Computed values

When Lu2OCl4 (space group P42/nnm) is calculated with r2SCAN, the density is 5.23 g/cm³, the energy above competing phases is 169 meV/atom and the cohesive energy is 5.13 eV/atom.
We ran r2SCAN on La2O2Te (space group P-3m1) and found that its density is 6.42 g/cm³, its energy above competing phases is 112 meV/atom and its cohesive energy is 6.35 eV/atom.
When BaLa3 (space group Pm-3m, No. 221) is calculated with PBE, the density is 5.66 g/cm³, the energy above competing phases is 151 meV/atom, the cohesive energy is 3.50 eV/atom and the states at Fermi level is 1.99 per eV per atom.
We ran r2SCAN on Hg3(BO3)2 (space group R-3c, No. 167) and found that its density is 7.77 g/cm³, its energy above competing phases is -21 meV/atom and its cohesive energy is 4.22 eV/atom.
When CrB-type ZrAl (space group Cmcm, No. 63) is calculated with r2SCAN, the density is 5.00 g/cm³, the energy above competing phases is 21 meV/atom, the cohesive energy is 5.16 eV/atom and the states at Fermi level is 0.58 per eV per atom. In the lab, it shows a density of 5.02 g/cm³ (X-ray density, Guinier X-ray diffraction).
We ran PBE on Sr2Pt2Cd (space group Immm, No. 71) and found that its density is 8.83 g/cm³, its energy above competing phases is -9 meV/atom, its cohesive energy is 3.75 eV/atom and its states at Fermi level is 0.47 per eV per atom.
We ran r2SCAN on K2SrHgF6 (space group P21/c, No. 14) and found that its density is 4.42 g/cm³ and its cohesive energy is 3.84 eV/atom.
We ran r2SCAN+rVV10 on Rh3Si2Te4 (space group Pbca, No. 61) and found that its density is 8.00 g/cm³, its energy above competing phases is 151 meV/atom, its cohesive energy is 4.52 eV/atom and its states at Fermi level is 0.55 per eV per atom.